Computed values

GGA-PBEsol gives Al3CuRu2 (P4/mmm) a B0 of 181 GPa.

HSE predicts that neutral Va_Al (site 4 of 4) in Al4Sc3YN8 (Cm) (supercell of 48 atoms) has a calculated largest energy gap near the Fermi level of 1.603 eV and a calculated energy of the lowest unoccupied state relative to the highest occupied state of 0.000 eV.

HLE17 predicts that SrB2C2 (I4/mcm) has an electron effective mass of 0.99 m_e.

r²SCAN gives Li_Ga in Ga2ZnMgSr (I-4m2) (1/10 substitution) a cell parameter a of 4.402 angstrom, a c-axis lattice parameter of 11.42 angstrom, an average distance from the dopant site to its 5 nearest neighbors of 2.757 angstrom and a ΔV_atom/V_atom of 1.034 %.

SG4 predicts that the MgBa2O3(001) surface (C2/c) (12.5 Å thick) has an ionisation energy of 4.02 eV.

r²SCAN predicts that As substituting for Ge in Ta3GeN (Cmcm) (1 in 6) has an electronic density of states near the Fermi level (within about 0.4 eV) of 0.418 states/eV per atom.

MS-B86bl gives Re_Mo (next to 12 Al) in Al5NiMo2 (P4/mmm) (1/8 substitution) an electronic density of states near the Fermi level (within about 0.4 eV) of 0.608 states/eV per atom.

GGA-PBEsol gives a (001) slab of cadmium hexafluorozirconate (CdZrF6) (Fm-3m) (12.7 Å thick) an ionisation energy of 9.55 eV.

HSE predicts that a (010) slab of lanthanum diarsenide (LaAs2) (P21/c) (10.2 Å thick) (remark: doubtful) has a work function φ of 3.25 eV.

HSE gives AgFeRh4Ga2 (P4/mmm) an electronic density of states near the Fermi level (within about 0.4 eV) of 0.247 states/eV per atom, a spin polarization near the Fermi level of -30.55 % and a largest on-site spin moment of 3.684 Bohr magnetons.

EV93 gives the VAg2BaS4(010) surface (I222) (7.0 Å thick) an electron affinity χ of 4.17 eV.

rMS-RPBEl predicts that Ir_Pt in PtFe2 (Fd-3m) (1/8 substitution) has an electronic density of states near the Fermi level (within about 0.4 eV) of 0.644 states/eV per atom, a spin polarization near the Fermi level of -16.40 % and a largest on-site spin moment of 2.760 Bohr magnetons.

HSE predicts that neutral Va_In (site 7 of 7) in In7PAs4Sb2 (R3m) (relative to the pure elements, supercell of 42 atoms) (remark: doubtful: it includes the strain energy of another functional's geometry) has a ΔEf of 4.41 eV.

GGA-PBEsol predicts that the Au4Ta(110) surface (I4/mmm) (8.2 Å thick) has a calculated band gap of 0.00 eV.

GGA-PBEsol predicts that a neutral La-on-Mg antisite in MgLaCuGa (F-43m) (32-atom cell) has an electronic density of states near the Fermi level (within about 0.4 eV) of 0.495 states/eV per atom.

optPBE-vdW predicts that Ni_Fe in Co5Fe (R32) (1/4 substitution) has an electronic density of states near the Fermi level (within about 0.4 eV) of 1.135 states/eV per atom, a spin polarization near the Fermi level of -48.13 %, a cell spin magnetic moment of 39.45 Bohr magnetons and a largest on-site spin moment of 2.501 Bohr magnetons.